Task: estimate the MACE-MPA-0 (machine-learned potential) result for Cu2Pd5 in C2/m.
Answer: formation energy -0.06 eV per atom

Q: What does PET-OMat-S (machine-learned potential) give for Y3PdZn3Si2 in #189?
A: The average volume per atom is 19.4 A^3/atom.